compound; symmetry; case; theory; remark; result
magnesium zinc oxide (Mg2Zn3O5); Imm2; -1.5% biaxial strain in the (010) plane; rigid-ion Morse (force field); -; "E_strained − E_unstrained 3.330 meV/atom; average in-plane stress (σxx + σyy)/2 (tensile > 0) -2.951 GPa"
GeSi3; Cm; -1.5% uniaxial strain along [100]; DFT-LDA; -; electron effective mass m* 0.27 m0
Mg2AgSn2; I41/amd; on the lattice of Li2AgSn2; DFT (PBEsol); -; "average nearest-neighbor distance 2.715 Å; mean Mg-site bond distance (CN = 12) 3.075 Å"
HfGeZr2O8; P-42m; -; SevenNet-l3i5 (machine-learned potential); -; volume 11.1 Å3/atom
Cs2LiAsI6; P4/mmm; +2% biaxial strain in the (001) plane; PET-MAD-S 1.6 (machine-learned potential); -; volume 41.5 Å3/atom
magnesium cadmium oxide (Mg3Cd5O8); Pm; -; DFT (PBEsol); -; formation energy -1.74 eV atom⁻¹
TaRhCo2 intermetallic; P4/mmm; +1.5% biaxial strain in the (100) plane; PET-OMat-S (machine-learned potential); without LO-TO splitting; highest phonon wavenumber at q = 0 (without LO–TO splitting) 237 cm-1
InGa3Se2S2; P3m1; +3.6% biaxial strain in the (10-10) plane, other dimensions held; DFT-LDA; -; computed direct gap Eg,dir 0.431 eV
manganese platinum copper antimonide (Mn3PtCu2Sb3); P3m1; -; PET-OMat-S (machine-learned potential); without LO-TO splitting; highest phonon wavenumber at q = 0 (without LO–TO splitting) 193 cm-1
HgCl; I4/mmm; -1% biaxial strain in the (100) plane; rev-vdW-DF2; -; "E_strained − E_unstrained 0.644 meV/atom; average in-plane stress (σxx + σyy)/2 (tensile > 0) -0.350 GPa"
hafnium tungsten titanium oxide (Hf2WTiO8); Pm; -; DFT (PBEsol); -; "mean density of states in a window of roughly ±0.4 eV centred on EF 0.354 states/eV per atom; spin polarization near EF 26.01 %; maximum local spin moment 0.354 Bohr magnetons"
MnCoPt3Pd3 intermetallic; P-4m2; -3.6% uniaxial strain along [001]; DFT (PBE); -; volume 14.7 Å3/atom